TiPdZn2 in Pmmn
functional: MACE-MPA-0 (machine-learned potential)
shear modulus (Hill average): 54.20 GPa
Young's modulus (Hill average): 141.8 GPa
Poisson's ratio (Hill average): 0.308
longitudinal speed of sound in a polycrystal: 4.952 km/s
transverse speed of sound in a polycrystal: 2.610 km/s
elastic Debye temperature: 353.3 K

bismuthinite (bismuth trisulfide), -2.4% [001] uniaxial strain
functional: PET-OMat-S+D3(BJ) (machine-learned potential)
lowest optical phonon at the zone centre (negative if imaginary): 34.97 cm⁻¹

GeSi3 in I-42d, #122
functional: HSE06
lowest optical phonon at the zone centre (negative if imaginary): 122.3 cm⁻¹

GaIn2N3 in P-3m1, #164, P = 15 GPa
functional: LDA
calculated band gap: 0.62 eV